Computed values

- thermal ALD of IrSi on Si-terminated IrSi(011) (axes b < a < c) from IrCl(CO)3, then SiCl4, then H2, doses: 10 Pa for 2 s then 100 Pa for 10 s then 100 Pa for 10 s, with 5 s purges: a mean-field microkinetic model on r2SCAN+rVV10//rev-vdW-DF2 (worse than guessing on published processes) (remark: this model missed its lab check; growth from the precursor alone may be false; the model has no sink for the precursor's carbon, so any that stays limits growth; some by-products' volatility is assumed; saturation is unsure, as dense layers rebuild the surface; no growth of IrSi, with solid C favoured; that may be false, as this functional puts deposition too far uphill) net Ir growth per cycle (100 °C) 0.00 atoms/nm², net Si growth per cycle (100 °C) 0.00 atoms/nm²
- Ir thermal ALD on Ir(111) with Ir(acac)3 as precursor, O2 as first co-reactant and CH3OH as second co-reactant, doses: 10 Pa for 2 s then 100 Pa for 10 s then 100 Pa for 10 s, with 5 s purges, acac: acetylacetonate: a mean-field microkinetic model on optB88-vdW//rev-vdW-DF2 (worse than guessing on published processes) (remark: this model missed its lab check; the model has no sink for the precursor's carbon, so any that stays limits growth; no growth of Ir, with solid C favoured; that may be false, as this functional puts deposition too far uphill) net Ir growth per cycle (100 °C) 0.00 atoms/nm²